Calculated properties

When a suspended (10-10)-oriented film, 1.06 nm in thickness, of Co (space group P6_3/mmc) (10-atomic-layer slab, both surfaces Co-terminated and cut 0.71 Å above the next layer, T = 300 K, transport along [1-210], projected onto atomic spheres) is calculated with PBEsol, the ballistic conductance projected onto layer 1 from the top, normalized to the total is 11.2 %, the ballistic conductance projected onto layer 2 from the top, normalized to the total is 9.8 %, the ballistic conductance projected onto layer 3 from the top, normalized to the total is 10.2 %, the ballistic conductance projected onto layer 4 from the top, normalized to the total is 9.3 % and the ballistic conductance projected onto layer 5 from the top, normalized to the total is 9.5 %. When a free-standing 0.8 nm thick (0001) film of MoP (space group P-6m2) (5 atomic layers, both faces Mo-terminated, with 5.5 O atoms/nm² adsorbed in an ordered layer on the top face, 300 K, current along [11-20], by projection on atomic spheres) is calculated with r2SCAN, the G_ads/G_total (ballistic, adsorbed O) is 1.0 %, the layer-resolved ballistic conductance fraction (layer 1 from the top, Mo plane) is 29.7 %, the layer-resolved ballistic conductance fraction (layer 2 from the top, P plane) is 0.6 %, the layer-resolved ballistic conductance fraction (layer 3 from the top, Mo plane) is 34.7 %, the layer-resolved ballistic conductance fraction (layer 4 from the top, P plane) is 1.0 % and the layer-resolved ballistic conductance fraction (layer 5 from the top, Mo plane) is 33.1 %. When a suspended (110)-oriented film, 2.32 nm in thickness, of Ir (space group Fm-3m) (17 ML, T = 300 K, I ∥ [1-10], atomic-sphere projection) is calculated with r2SCAN, the ballistic conductance projected onto layer 7 from the top, normalized to the total is 5.8 %, the ballistic conductance projected onto layer 8 from the top, normalized to the total is 5.6 % and the ballistic conductance projected onto layer 9 from the top, normalized to the total is 5.4 %. When a suspended (100)-oriented film, 2.96 nm in thickness, of TiN (space group Fm-3m) (14 ML, T = 300 K, I ∥ [011], atomic-sphere projection) is calculated with r2SCAN, the G_layer/G_total (ballistic, layer 1 from the top, Ti/N) is 6.8 %, the G_layer/G_total (ballistic, layer 2 from the top, Ti/N) is 8.0 %, the G_layer/G_total (ballistic, layer 3 from the top, Ti/N) is 6.9 %, the G_layer/G_total (ballistic, layer 4 from the top, Ti/N) is 7.0 %, the G_layer/G_total (ballistic, layer 5 from the top, Ti/N) is 7.2 % and the G_layer/G_total (ballistic, layer 6 from the top, Ti/N) is 6.9 %. We ran r2SCAN on a free-standing 1.1 nm thick (100) film of CoSi (space group P213) (20 atomic layers, both faces Co/Si-terminated and cut 1.32 Å above the next Co/Si layer, 300 K, current along the less conductive in-plane <100> axis, by projection on atomic spheres) (remark: magnetic here, unlike the bulk, perhaps spuriously; functionals differ widely on its moments) and found that its layer-resolved ballistic conductance fraction (layer 1 from the top, Si plane) is 1.4 %, its layer-resolved ballistic conductance fraction (layer 2 from the top, Co plane) is 17.2 %, its layer-resolved ballistic conductance fraction (layer 3 from the top, Co plane) is 15.3 %, its layer-resolved ballistic conductance fraction (layer 4 from the top, Si plane) is 0.4 %, its layer-resolved ballistic conductance fraction (layer 5 from the top, Si plane) is 0.5 % and its layer-resolved ballistic conductance fraction (layer 6 from the top, Co plane) is 11.2 %. We ran r2SCAN on a suspended (100)-oriented film, 2.99 nm in thickness, of Nb (space group Im-3m) (18 ML, T = 300 K, I ∥ [001], atomic-sphere projection) and found that its ballistic conductance projected onto layer 1 from the top, normalized to the total is 4.3 %, its ballistic conductance projected onto layer 2 from the top, normalized to the total is 3.4 %, its ballistic conductance projected onto layer 3 from the top, normalized to the total is 4.6 %, its ballistic conductance projected onto layer 4 from the top, normalized to the total is 5.9 %, its ballistic conductance projected onto layer 5 from the top, normalized to the total is 5.9 % and its ballistic conductance projected onto layer 6 from the top, normalized to the total is 6.4 %. We ran r2SCAN on a suspended (111)-oriented film, 4.04 nm in thickness, of NiSi2 (space group Fm-3m) (conduction along [10-1] at 300 K, partitioned by atomic-sphere projection weights, slab of 39 atomic layers cleaved to leave Si 0.78 Å above the underlying Ni plane on each face) and found that its layer-resolved ballistic conductance fraction (layer 31 from the top, Si plane) is 1.5 %, its layer-resolved ballistic conductance fraction (layer 32 from the top, Ni plane) is 5.2 %, its layer-resolved ballistic conductance fraction (layer 33 from the top, Si plane) is 1.3 %, its layer-resolved ballistic conductance fraction (layer 34 from the top, Si plane) is 1.4 %, its layer-resolved ballistic conductance fraction (layer 35 from the top, Ni plane) is 4.4 % and its layer-resolved ballistic conductance fraction (layer 36 from the top, Si plane) is 1.1 %. When a suspended (111)-oriented film, 3.02 nm in thickness, of W (space group Im-3m) (33 ML, T = 300 K, I ∥ [10-1], atomic-sphere projection) is calculated with r2SCAN, the ballistic conductance projected onto layer 7 from the top, normalized to the total is 2.4 %, the ballistic conductance projected onto layer 8 from the top, normalized to the total is 3.0 %, the ballistic conductance projected onto layer 9 from the top, normalized to the total is 2.7 %, the ballistic conductance projected onto layer 10 from the top, normalized to the total is 3.1 %, the ballistic conductance projected onto layer 11 from the top, normalized to the total is 2.5 % and the ballistic conductance projected onto layer 12 from the top, normalized to the total is 2.8 %. When a suspended (111)-oriented film, 3.07 nm in thickness, of CoSi2 (space group Fm-3m) (30-atomic-layer slab, Si-terminated on both sides, unrelaxed spacing of 0.77 Å to the subsurface Co layer, ordered N adlayer (8.2 atoms/nm²) on the top surface, T = 300 K, transport along [10-1], projected onto atomic spheres) is calculated with r2SCAN (remark: the adsorbed layer is unstable against desorbing as molecules), the layer-resolved ballistic conductance fraction (layer 18 from the top, Si plane) is 1.0 %, the layer-resolved ballistic conductance fraction (layer 19 from the top, Si plane) is 1.0 %, the layer-resolved ballistic conductance fraction (layer 20 from the top, Co plane) is 7.5 %, the layer-resolved ballistic conductance fraction (layer 21 from the top, Si plane) is 1.0 %, the layer-resolved ballistic conductance fraction (layer 22 from the top, Si plane) is 0.9 % and the layer-resolved ballistic conductance fraction (layer 23 from the top, Co plane) is 7.9 %. We ran PBEsol on a suspended (111)-oriented film, 0.73 nm in thickness, of CoAl (space group Pm-3m) (thickness 9 atomic layers, two Al-terminated surfaces, T = 300 K, I ∥ [10-1], resolved by atomic-sphere weights) and found that its layer-resolved ballistic conductance fraction (layer 1 from the top, Al plane) is 2.6 %, its layer-resolved ballistic conductance fraction (layer 2 from the top, Co plane) is 26.6 %, its layer-resolved ballistic conductance fraction (layer 3 from the top, Al plane) is 1.3 %, its layer-resolved ballistic conductance fraction (layer 4 from the top, Co plane) is 19.2 % and its layer-resolved ballistic conductance fraction (layer 5 from the top, Al plane) is 0.7 %. We ran r2SCAN on a suspended (110)-oriented film, 0.68 nm in thickness, of MoSi2 (space group I4/mmm) (3 atomic planes, ordered array of 5.6 N adatoms per nm² on the upper surface, at 300 K, current flow in the [1-1-1] direction, resolved by projecting onto atom-centered spheres) and found that its G_ads/G_total (ballistic, adsorbed N) is 5.0 %, its G_layer/G_total (ballistic, layer 1 from the top, Mo/Si) is 26.6 %, its G_layer/G_total (ballistic, layer 2 from the top, Mo/Si) is 8.1 % and its G_layer/G_total (ballistic, layer 3 from the top, Mo/Si) is 60.3 %. We ran r2SCAN on a suspended (100)-oriented film, 3.93 nm in thickness, of Cu (space group Fm-3m) (22 ML, T = 300 K, I ∥ [011], atomic-sphere projection) and found that its ballistic conductance projected onto layer 1 from the top, normalized to the total is 4.2 %, its ballistic conductance projected onto layer 2 from the top, normalized to the total is 4.4 %, its ballistic conductance projected onto layer 3 from the top, normalized to the total is 4.6 %, its ballistic conductance projected onto layer 4 from the top, normalized to the total is 4.7 %, its ballistic conductance projected onto layer 5 from the top, normalized to the total is 4.6 % and its ballistic conductance projected onto layer 6 from the top, normalized to the total is 4.6 %. When a freestanding [001]-oriented nanowire, 0.64 nm in diameter, of Ni2Si (space group Pnma) (wire stoichiometry Ni14Si7, 21-atom 1D unit cell, axial current, 300 K, resolved by projection on spheres around the atoms) is calculated with r2SCAN (remark: gapped, so only thermal carriers conduct and the value is very unsure), the fraction of the ballistic conductance carried by undercoordinated atoms is 88.0 %. When a suspended (001)-oriented film, 1.18 nm in thickness, of NbAs (space group I4_1md) (asymmetric slab of 8 atomic layers, Nb-terminated top surface with an ordered H adlayer at 8.3 atoms/nm², T = 300 K, transport along the lower-conductance in-plane <100> direction, projected onto atomic spheres) is calculated with r2SCAN (remark: magnetic here, unlike the bulk, perhaps spuriously; functionals differ widely on its moments), the G_ads/G_total (ballistic, adsorbed H) is 0.2 %, the layer-resolved ballistic conductance fraction (layer 1 from the top, Nb plane) is 30.4 %, the layer-resolved ballistic conductance fraction (layer 2 from the top, As plane) is 2.5 %, the layer-resolved ballistic conductance fraction (layer 3 from the top, Nb plane) is 16.0 %, the layer-resolved ballistic conductance fraction (layer 4 from the top, As plane) is 2.0 % and the layer-resolved ballistic conductance fraction (layer 5 from the top, Nb plane) is 14.1 %. When a free-standing 0.94 nm diameter [110] nanowire of NiAl (space group Pm-3m) (24 atoms per repeat, as Al12Ni12, 300 K, current along the wire, by projection on atomic spheres) is calculated with r2SCAN, the fraction of the ballistic conductance carried by undercoordinated atoms is 86.0 %. We ran r2SCAN on a suspended (100)-oriented film, 0.61 nm in thickness, of Al3Sc (space group Pm-3m) (3 atomic layers, Al-terminated on both sides, ordered H adlayer of 6 atoms/nm² on the top surface, T = 300 K, transport along [010], projected onto atomic spheres) and found that its G_ads/G_total (ballistic, adsorbed H) is 1.2 %, its layer-resolved ballistic conductance fraction (layer 1 from the top, Al plane) is 22.7 %, its G_layer/G_total (ballistic, layer 2 from the top, Al/Sc) is 51.3 % and its layer-resolved ballistic conductance fraction (layer 3 from the top, Al plane) is 24.8 %. We ran r2SCAN on a suspended (001)-oriented film, 0.64 nm in thickness, of TiSi2 (space group Fddd) (a < b < c setting, 3 atomic layers thick, ordered F adlayer of 5.1 atoms/nm² on the top surface, T = 300 K, transport along [1-10], projected onto atomic spheres) (remark: magnetic here, unlike the bulk, perhaps spuriously; functionals differ widely on its moments) and found that its G_ads/G_total (ballistic, adsorbed F) is 1.4 %, its G_layer/G_total (ballistic, layer 1 from the top, Ti/Si) is 27.2 %, its G_layer/G_total (ballistic, layer 2 from the top, Ti/Si) is 29.6 % and its G_layer/G_total (ballistic, layer 3 from the top, Ti/Si) is 41.8 %. When a suspended (110)-oriented film, 1.06 nm in thickness, of IrAl (space group Pm-3m) (5 atomic planes, ordered array of 7.9 H adatoms per nm² on the upper surface, at 300 K, current flow in the [001] direction, resolved by projecting onto atom-centered spheres) is calculated with r2SCAN, the G_ads/G_total (ballistic, adsorbed H) is 0.4 %, the G_layer/G_total (ballistic, layer 1 from the top, Al/Ir) is 17.3 %, the G_layer/G_total (ballistic, layer 2 from the top, Al/Ir) is 15.5 %, the G_layer/G_total (ballistic, layer 3 from the top, Al/Ir) is 14.8 %, the G_layer/G_total (ballistic, layer 4 from the top, Al/Ir) is 20.0 % and the G_layer/G_total (ballistic, layer 5 from the top, Al/Ir) is 32.1 %. We ran r2SCAN on a suspended (111)-oriented film, 0.66 nm in thickness, of Rh (space group Fm-3m) (3 atomic planes, ordered array of 8 H adatoms per nm² on the upper surface, at 300 K, current flow in the [10-1] direction, resolved by projecting onto atom-centered spheres) (remark: magnetic here, unlike the bulk, perhaps spuriously; functionals differ widely on its moments) and found that its G_ads/G_total (ballistic, adsorbed H) is 0.2 %, its ballistic conductance projected onto layer 1 from the top, normalized to the total is 31.8 %, its ballistic conductance projected onto layer 2 from the top, normalized to the total is 34.7 % and its ballistic conductance projected onto layer 3 from the top, normalized to the total is 33.3 %. We ran r2SCAN on a suspended (111)-oriented film, 4.98 nm in thickness, of Ag (space group Fm-3m) (21 ML, T = 300 K, I ∥ [10-1], atomic-sphere projection) and found that its ballistic conductance projected onto layer 7 from the top, normalized to the total is 4.8 %, its ballistic conductance projected onto layer 8 from the top, normalized to the total is 4.8 %, its ballistic conductance projected onto layer 9 from the top, normalized to the total is 4.8 %, its ballistic conductance projected onto layer 10 from the top, normalized to the total is 4.8 % and its ballistic conductance projected onto layer 11 from the top, normalized to the total is 4.8 %. When a suspended (110)-oriented film, 3.04 nm in thickness, of Ta (space group Im-3m) (13 ML, T = 300 K, I ∥ [1-1-1], atomic-sphere projection) is calculated with r2SCAN (remark: a lower magnetic state may have been missed), the ballistic conductance projected onto layer 7 from the top, normalized to the total is 8.1 %. We ran r2SCAN on a free-standing 2.26 nm thick (110) film of CuAl2 (space group I4/mcm) (21 atomic layers, both faces Al-terminated and cut 1.35 Å above the next Al layer, 300 K, current along [001], by projection on atomic spheres) and found that its layer-resolved ballistic conductance fraction (layer 7 from the top, Cu plane) is 10.4 %, its layer-resolved ballistic conductance fraction (layer 8 from the top, Al plane) is 2.1 %, its layer-resolved ballistic conductance fraction (layer 9 from the top, Al plane) is 4.5 %, its layer-resolved ballistic conductance fraction (layer 10 from the top, Al plane) is 2.1 % and its layer-resolved ballistic conductance fraction (layer 11 from the top, Cu plane) is 10.8 %. When a free-standing 0.7 nm thick (10-10) film of Ru (space group P63/mmc) (6 atomic layers, both faces Ru-terminated and cut 0.78 Å above the next layer, with 8.7 F atoms/nm² adsorbed in an ordered layer on the top face, 300 K, current along [1-210], by projection on atomic spheres) is calculated with r2SCAN (remark: magnetic here, unlike the bulk, perhaps spuriously; functionals differ widely on its moments), the G_ads/G_total (ballistic, adsorbed F) is 2.3 %, the ballistic conductance projected onto layer 1 from the top, normalized to the total is 18.6 %, the ballistic conductance projected onto layer 2 from the top, normalized to the total is 15.2 %, the ballistic conductance projected onto layer 3 from the top, normalized to the total is 13.5 %, the ballistic conductance projected onto layer 4 from the top, normalized to the total is 14.2 % and the ballistic conductance projected onto layer 5 from the top, normalized to the total is 17.6 %. We ran r2SCAN on a suspended (111)-oriented film, 3.01 nm in thickness, of RuAl (space group Pm-3m) (thickness 35 atomic layers, two Al-terminated surfaces, T = 300 K, I ∥ [10-1], resolved by atomic-sphere weights) and found that its layer-resolved ballistic conductance fraction (layer 19 from the top, Al plane) is 0.2 %, its layer-resolved ballistic conductance fraction (layer 20 from the top, Ru plane) is 5.9 %, its layer-resolved ballistic conductance fraction (layer 21 from the top, Al plane) is 0.2 %, its layer-resolved ballistic conductance fraction (layer 22 from the top, Ru plane) is 5.3 %, its layer-resolved ballistic conductance fraction (layer 23 from the top, Al plane) is 0.2 % and its layer-resolved ballistic conductance fraction (layer 24 from the top, Ru plane) is 5.6 %.